DFT results

Compound  Method  Remark  Rate constant k_hop(25 °C) per path, second easiest direction [s⁻¹]  Rate constant k_hop(100 °C) per path, second easiest direction [s⁻¹]  Rate constant k_hop(250 °C) per path, second easiest direction [s⁻¹]  Rate constant k_hop(400 °C) per path, second easiest direction [s⁻¹]
individual Au atom on the (10-10) surface of Ru  transition-state theory on PBEsol  the same calculation in r2SCAN+rVV10 missed its lab check on barriers  6.7  1300  520000  1.4e+07